Computed values

With PBEsol, we obtain for Ge2N2O (Cmc21) (+3% uniaxial strain along [010], other dimensions held) a lowest q = 0 optical phonon frequency ν_opt (minus sign if imaginary) of 136.8 cm-1, an average ε_∞ of 4.161 and a direction-averaged n(0) of 2.040. Experiment gives Ge2N2O (phase not stated) a refractive index of 1.8 (film, GeO2 layer nitrided by long ammonia anneal).
Calculations on Li5PS (P4/mmm, no. 123) (+0.8% uniaxial strain along [001]) with vdW-DF-cx yield a calculated band-gap energy of 1.43 eV.
Calculations on Al3AsSb2 (I-4m2, no. 119) with PET-OMat-S+D3(BJ) (machine-learned potential) yield a bulk modulus of 60 GPa.
Calculations on Rb2LiScCl6 (Fm-3m, no. 225) with MACE-MPA-0 (machine-learned potential) yield a formation energy of -2.16 eV atom⁻¹.
With PBEsol, we obtain for Sr6Sb2AsBr3 (C2/m) a calculated band-gap energy of 1.06 eV.
With LDA, we obtain for LaNiAl4Ge2 (R-3m, no. 166) a D(E) averaged from about 0.2 eV below to about 0.2 eV above E_F of 0.239 states/eV per atom.
With PBEsol, we obtain for La3Sc2P4As (Immm) a calculated band-gap energy of 0.00 eV.
Calculations on WNiCu2 (P4mm, no. 99) with PBEsol yield a lowest q = 0 optical phonon frequency ν_opt (minus sign if imaginary) of 121.0 cm-1.